Simulation summary

formula	system	functional	remark	absolute IR intensity A per cell (E-field perpendicular to the surface) [km/mol]
amorphous Si<sub>3</sub>N<sub>4</sub> at surface coverages of 4.3 nm⁻² for NH<sub>2</sub> and 4.3 nm⁻² for NH	band of the antisymmetric N-H stretch of NH2 bonded to Si (the lower in wavenumber of 2 such; 2 modes per cell), lateral cell size 1.2 nm²	r2SCAN+rVV10	not checked against measurements; one small patch, and a learned potential made the glass	3.2
α-cristobalite SiO<sub>2</sub>(101) surface with 4.9 single silanol groups per nm²	band of the antisymmetric C-H stretch of CH3 bonded to O (4 modes per cell) at the reacting site after the step O-H* + Si(nPr)(OMe)3 → O-Si(nPr)(OMe)2* + MeOH, lateral cell size 1.6 nm²	GGA-PBEsol	not checked against measurements; the product may have lower forms	8.6